## monoclinic HfO2 (P21/c), In on Hf's site next to Ta on Hf's site, charge -1, spin 1/2, about C1 symmetry, nucleus: O with 3 Hf at 2.12 to 2.27 Å and 1 Ta at 2.18 Å, 2.18 Å from the atom with the most spin
HSE results
smallest-magnitude principal value of the ¹⁷O hyperfine tensor: 3.52 MHz
intermediate-magnitude principal value of the ¹⁷O hyperfine tensor: 5.05 MHz
¹⁷O principal hyperfine coupling constant (largest in magnitude): -5.73 MHz
core spin-polarisation contribution to A_iso(¹⁷O): 1.21 MHz